Simulation summary

SiHF* → SiF* + H* on Si/Ti-terminated Ti5Si3(0001) was studied in rev-vdW-DF2 (remark: this method missed its lab check; the program warned about an electronic state; the barrier may be too low, as DFT didn't follow the whole path), where its reaction barrier measured from the adsorbed reactant equals 0.72 eV.
Within hybrid DFT (HSE06), a Zn atom occupying an Al lattice site in CuAu-ordered AlAs2Ga (an ordered alloy) (remark: not checked against measurements) is found to have a highest stable charge state of 0.00 e and a q_min (lowest stable charge state) of -1 e.
The reaction Hf* + 4 F* + H(Me2amd)(g) → HfF3(Me2amd)(g) + HF(g) (Me2amd = N,N'-dimethylacetamidinate) at the added Hf atom (originally bonded to 6 F) on (100) HfF4 with one additional HfF4 unit (1.52 nm² cell) was studied in ωB97M-V//r2SCAN+rVV10 (remark: r2SCAN+rVV10 missed its lab check on which materials etch), where its overall reaction energy per removed atom equals 2.31 eV.
Within HSE06 (relaxed in HSE06), Cl_O in amorphous In-Zn oxide (In:Zn = 1:2) (at an O site originally bonded to Zn at 1.92 Å, Zn at 1.99 Å, Zn at 2.08 Å, In at 2.10 Å, Fermi level at the conduction band minimum, against ½Cl2 and ½O2) (remark: a learned potential made the glass; not checked against measurements; one site in one model) is found to have an E_f (q = +1) of 1.34 eV.